Computed values

Calculations on rhombohedral Sb2Te3 [No. 166] (tetradymite structure, in tension along [0001], other stresses relaxed) with r²SCAN+rVV10 yield a strain energy at 12.5% tensile strain of 23.8 meV/atom and a strain energy at 15% tensile strain of 29.8 meV/atom.
With r²SCAN, we obtain for interstitial hydrogen close to the interface between Al2O3 and In0.5Ga0.5As(110) (8.0 Å into the In0.5Ga0.5As from interface 2, the lower (110) face of In0.5Ga0.5As against Al2O3, bonded to 1 As at charge +1, bonded to 1 Ga at charge -1) (remark: one site in one model; one charge is only metastable; its depth differs with its charge; the same calculation in HSE06 missed its lab check) an E(+1/0) − EV, with EV of In0.5Ga0.5As of 0.81 eV and an E(+1/-1) − EV, with EV of In0.5Ga0.5As of 0.44 eV.